First-principles data

indium monophosphide, point defect Si(P), chemical potentials referenced to the elemental phases; r²SCAN+rVV10 with HSE06 band edges (remark: not checked against measurements); formation energy ΔEf with the Fermi level at the center of the bandgap: 1.76 eV; q minimizing the formation energy E_f(q) at EF = Eg/2 above the VBM: -1 e
decomposition of adsorbed SiN(C(CH₃)(NCH₃))(CH₃) to adsorbed Me-amd and an adsorbed silicon atom on Ru(101̄1), Me-amd: N,N'-dimethylacetamidinate; rev-vdW-DF2 (remark: not checked against measurements); energy of reaction with all species adsorbed separately: -0.38 eV
amorphous ternary oxide containing gallium and zinc in a mole ratio of 1 to 1, Ga atom (bonded to 4 O at 1.83 to 1.88 Å), no defects, quench #1; r²SCAN with semicore states (remark: such values missed their lab check; a learned potential made the glass); quadrupole interaction constant C_Q of the ⁷¹Ga nucleus: 22.2 MHz
gaseous Ni(CO)3(NH3), name: amminetricarbonylnickel; B2GP-PLYP-D3(BJ)//ωB97X-D3(BJ) (remark: not checked against measurements; spin-contaminated); AEA (anion consists of loosely bound fragments): 0.08 eV; VDE of the anionic complex of weakly interacting fragments: 1.16 eV
a-InGaZnO₄ (cooling rate 270 K/ps), O atom (bonded to 2 Ga and 1 Zn; to 1 In, 1 Ga and 1 Zn without the defect; 2.57 Å from the defect) at an O vacancy holding one H (charge -1; as H on metal; the missing O was bonded to 2 In, 1 Ga and 1 Zn; nearest metals Zn at 1.8 Å, In at 1.8 Å, Ga at 1.9 Å, In at 2.7 Å and Ga at 3.3 Å); LAK on r²SCAN geometries (remark: such values missed their lab check; a learned potential made the glass; it may ionize in a larger cell; metals trap two of the electrons, and in HSE06 such forms are almost never as stable as charge +1; includes a lasting rearrangement of the glass); NQCC C_Q for ¹⁷O: 4.23 MHz
polar orthorhombic (Pca21) ZrO2 with Al on 6.25% of the cation sites and compensating vacancies on 1.56% of the O sites, (001) film at +2% biaxial strain, one quasi-random Zr30Al2O63 cell, single domain, axis 1 the long one and 3 along the polarization as counted from fluorite; r²SCAN+rVV10 (remark: not checked against measurements; the polar phase is strongly distorted); piezoelectric coefficient e33: -1.63 C/m2; piezoelectric coefficient e31: -1.99 C/m2; piezoelectric coefficient e32: -1.74 C/m2; piezoelectric coefficient e15: -0.36 C/m2; piezoelectric coefficient e24: 0.92 C/m2
gaseous Ta(NtBu)F, name: (tert-butylimido)fluorotantalum; ωB97M-V//ωB97X-D3(BJ) (remark: not checked against measurements; spin-contaminated); VIE: 7.34 eV; first adiabatic ionization energy: 7.19 eV; VEA: 1.01 eV; adiabatic EA: 1.35 eV; vertical electron detachment energy of the anion: 1.79 eV
MoO₂Cl₂ adsorbed on Si(100)-(2×1) with one OH and one H per dimer, all OH on the same side of the row, adsorbed as the whole molecule, 0.85 per square nanometre; ωB97M-V//r²SCAN+rVV10 (remark: not checked against measurements; at best metastable, as a reacted form is lower in r2SCAN+rVV10); ΔE_ads (negative means binding): -0.96 eV
dissociation of adsorbed Al(CH₃CH(CH₂)CH₃)Br into adsorbed AlBr and CH₃CH(CH₂)CH₃ on Al-terminated Al₃Ta(110); rev-vdW-DF2 (remark: this method puts whole depositions too far uphill; the surface itself rearranges); energy of reaction with all species adsorbed separately: 0.63 eV
monoclinic HfO2 (space group P21/c), Re on Hf's site, in its lowest form at each charge; r²SCAN (remark: not checked against measurements); (0/+1) CTL above the VBM: 2.39 eV; pressure coefficient of the (+1/0) transition level relative to the valence band maximum: 35 meV/GPa; pressure coefficient of the energy separation from the (+1/0) level up to the CBM: -30 meV/GPa
otherwise H-covered Si(001)-2×1, reaction SiH3CH3(g) → SiH2CH3* + H* (dissociative adsorption) at the two atoms of one dimer (bare Ge and bare Ge), 2.36 nm² cell; transition-state theory on ωB97M-V//r²SCAN+rVV10 with a CCSD(T) cluster correction (remark: r2SCAN+rVV10 missed its lab check on barriers); log10(rate/s⁻¹) per free site from the gas at 1 Torr, 400 °C: 0.2; log10(rate/s⁻¹) per free site from the gas at 1 Torr, 600 °C: 0.7; log10(rate/s⁻¹) per free site from the gas at 1 Torr, 800 °C: 1.0; log10(rate/s⁻¹) per free site from the gas at 1 Torr, 1000 °C: 1.3; log10 of the rate constant in s⁻¹ from the adsorbed state at 400 °C: 7.6; log10 of the rate constant in s⁻¹ from the adsorbed state at 600 °C: 8.6
α-gallia (space group R3̄c, rhombohedral), point defect Naᵢ; r²SCAN with HSE06 band edges + a hydrogenic model with r²SCAN's band mass (remark: a lower state may be missing; the host's gap may be too narrow); (0/+1) CTL above the VBM: 4.62 eV; (0/+1) CTL below the CBM: 0.02 eV